Calculated properties

Task: estimate the r2SCAN+rVV10 + harmonic transition-state theory on rescaled r2SCAN geometries and vibrations result for I diffusing interstitially in aluminum (Fm-3m) (I replacing Al at rest, the Al atom kicked out, gas reference HI and H2 at 1 bar each, dilute, no compounds formed) (remark: not checked against measurements; the small cell strains the interstitial, raising its energy; the small cell strains the saddle, raising its energy; one saddle of the network is mostly a move of host atoms, with an assumed prefactor; a lower path may have been missed; reaching this path from the most stable site may cost more).
Answer: log10 permeability in atoms/(m·s) at 100 °C -82.7, log10 permeability in atoms/(m·s) at 400 °C -38.3 and log10 permeability in atoms/(m·s) at 800 °C -17.6